Calculated properties

the Mg₀.₃₇₅Cd₀.₀₆₂₅Zn₀.₅₆₂₅O/ZnO interface, coherently strained to (0001)-oriented ZnO was studied in HSE06 + SOC (remark: this method failed a lab check: barrier for holes), where its valence-band edge of Mg₀.₃₇₅Cd₀.₀₆₂₅Zn₀.₅₆₂₅O above that of ZnO equals -0.322 eV.
Within r2SCAN+rVV10, P63/mmc Ti3AlC2(0001) on P-3m1 Tm2O2S(0001) is found to have a shortest film–substrate distance of 2.09 angstrom and a potential step due to the interface dipole of 2.33 eV.
the ErPt₂/SiGe(110) metal-semiconductor junction was studied in r²SCAN, where its interfacial energy γ equals 0.36 J m-2.
Within r²SCAN, a film of Sn₃Al on amorphous ZrO₂ (remark: a learned potential made the glass) is found to have a metal work function after separation from the dielectric of 4.163 eV and an unrelaxed W_sep of 1.166 J m-2.